Computed values

At the PBEsol level, HZO [#11] shows an electron effective mass of 0.82 mₑ.
According to PW91, TaCuS3 [#62] (+2.4% (001) biaxial strain) has an electron effective mass of 1.15 mₑ.
At the PBEsol level, Y3GeN3O2 [Fmm2] (on the lattice of La3GeN3O2) (remark: doubtful: a control may not isolate what it is meant to, or may not be quite as described) shows an electron effective mass of 0.72 mₑ.
At the GLLB-SC level, Al2GaInSe6 [#8] (+2.4% (001) biaxial strain) shows an electron effective mass of 0.31 mₑ.
According to PBEsol, MgCdSiGeO6 [R3] has an electron effective mass of 0.30 mₑ.
As measured, SiO2 (amorphous) has an electron mass of 0.5 m_e (film, tunnelling effective mass, thermally grown thin oxide, Fowler-Nordheim tunnelling). At the WC level, high quartz (silicon dioxide) (+2.4% (10-10) biaxial strain) (remark: doubtful: the result may have an error that comes from the set-up or the analysis) shows an electron effective mass of 1.25 mₑ.
According to AM05, BST50 [#99] (-1.5% (001) biaxial strain) has an electron effective mass of 0.56 mₑ.
According to PBEsol, Ga2AlInSe6 [#8] has an electron effective mass of 0.16 mₑ.